Computed values

DFT-LDA predicts that a bilayer of GaSe-type Ga2SeTe (Se-Ga-Ga-Te from the bottom) on ZrSe2 sliding from AbC AccA to AbC BaaB stacking (stacking sequence read from the bottom up, capital letters denote anions, lattice-matched by strain) (remark: not checked against measurements; rough, as the gap is nearly or fully closed) has a change in the electrostatic potential step (vacuum above minus below) of -25.8 mV, a switchable 2D polarization (half the magnitude of the change in the vertical dipole per area) of 0.114 pC/m, a sliding barrier (out of AbC AccA stacking) of 26.41 meV per unit cell, a sliding barrier per area (out of AbC AccA stacking) of 2.124 meV/Å², a sliding barrier (out of AbC BaaB stacking) of 6.89 meV per unit cell and a peak interlayer shear stress (out of AbC AccA stacking) of 407 MPa.
HSE06-D3(BJ) on r2SCAN+rVV10 geometries gives a bilayer of GaSe-type Ga2SSe (S-Ga-Ga-Se from the bottom) on SnS2 sliding from AbC AccA to AbC BaaB stacking (sites lettered from the bottom, anions in capitals, strained to a common lattice) (remark: not checked against measurements) a change in the electrostatic potential step (vacuum above minus below) of -21.4 mV and a switchable 2D polarization (half the magnitude of the change in the vertical dipole per area) of 0.095 pC/m.
HSE06-D3(BJ) on r2SCAN+rVV10 geometries predicts that a ZrS₂-supported PtSSe layer (S-Pt-Se bottom to top) under the AbC AbC → AbC BcA sliding transition (stacking sequence read from the bottom up, capital letters denote anions, lattice-matched by strain) (remark: not checked against measurements) has a change in the electrostatic potential step (vacuum above minus below) of 90.5 mV and a switchable 2D polarization (half the magnitude of the change in the vertical dipole per area) of 0.401 pC/m.
HSE06-D3(BJ) on r2SCAN+rVV10 geometries gives a 0°-aligned GaSe bilayer with one layer shifting laterally from AbbA BccB to AbbA CaaC registry (with +2% biaxial strain applied, stacking notation starts at the bottom, capitals mark anions) (remark: not checked against measurements) a change in the electrostatic potential step (vacuum above minus below) of 25.8 mV and a switchable 2D polarization (half the magnitude of the change in the vertical dipole per area) of 0.114 pC/m.
optB86b-vdW predicts that a bilayer of α-In2Se3-type Ga2Te3 (fourfold side down) sliding from AbBcA BaAcB to AbBcA CbBaC stacking (stacking notation starts at the bottom, capitals mark anions) (remark: not checked against measurements; rough, as the gap is nearly or fully closed; a layer's own planes slip at some shifts, so it may keep its form only by symmetry) has a change in the electrostatic potential step (vacuum above minus below) of -9.6 mV and a switchable 2D polarization (half the magnitude of the change in the vertical dipole per area) of 0.042 pC/m.